LAK on r²SCAN geometries gives an O atom (bonded to 3 In; 1.70 Å from the defect) at interstitial H (charge +1; as a hydroxyl; nearest metals Ga at 2.3 Å, In at 2.5 Å, In at 2.8 Å, In at 3.1 Å and Zn at 3.2 Å) in InGaZnO4 quenched into the amorphous state at 3 K ps⁻¹ (remark: such values missed their lab check; a learned potential made the glass) a C_Q(¹⁷O) of -3.89 MHz.